First-principles data

According to vdW-DF2, InCrFBrCl [Pmmm] (1 + 1 superlattice) has a density of states within about 0.4 eV of the Fermi level of 0.172 states/eV per atom, a spin polarisation near the Fermi level of 99.96 % and a largest spin moment on one atom of 3.793 μB.

According to DFT-HSE06, Ti2TaMoGeSi [P4mm] (1 + 1 superlattice) has a density of states within about 0.4 eV of the Fermi level of 0.446 states/eV per atom.

According to optB88-vdW, ScCuSi [No. 194] has a density of states within about 0.4 eV of the Fermi level of 0.480 states/eV per atom.

At the DFT-r2SCAN level, Sc$_{2}$AuTl [No. 123] shows a density of states within about 0.4 eV of the Fermi level of 0.774 states/eV per atom.